AgGa2PSe2 (I-4m2), +1% biaxial strain in the (001) plane, other dimensions held / r²SCAN / strain energy 1.868 meV/atom / average in-plane stress (tensile positive) 1.372 GPa
MgZrZn (P4/nmm), [100]–[001] shear strain: +4.5% / BLYP / DOS within ~0.2 eV of E_F 0.617 states/eV per atom / strain energy 5.498 meV/atom / τ 1.910 GPa
SrMg2P2O8 (R-3) / AM05 (remark: doubtful) / directional harmonic mean hole mass ⟨1/m_h*⟩⁻¹ 2.309 m_e
CoRhAs2 (Pmn2_1) / PBEsol / DOS within ~0.2 eV of E_F 0.578 states/eV per atom / shear modulus (VRH average) 71.29 GPa / VRH Young's modulus 188.4 GPa / energy per atom referenced to the P21/m structure 29.52 meV/atom / VRH Poisson's ratio 0.322 / polycrystalline longitudinal sound velocity 5.450 km s⁻¹
AgAlS2 (Ama2) / PBEsol / relative energy vs. I-42d ordering 96.11 meV/atom
Ca3Cu2O4Cl2 (I4/mmm), (100) plane strained biaxially by +1% / LDA / DOS within ~0.4 eV of E_F 0.148 states/eV per atom
Pt2Ni3Si4 (P3m1) / HISS (remark: doubtful: it relaxed to a cell whose proportions differ from the given one's by over 8%) / volume 14 Å³/atom
AgNa2Cl3 (P-3m1) / PET-OMAD-S (machine-learned potential) / shear modulus (VRH average) 12.73 GPa / VRH Young's modulus 33.46 GPa / elastic constant C11 46.82 GPa / elastic constant C12 21.06 GPa / elastic constant C13 23.23 GPa / elastic constant C33 41.30 GPa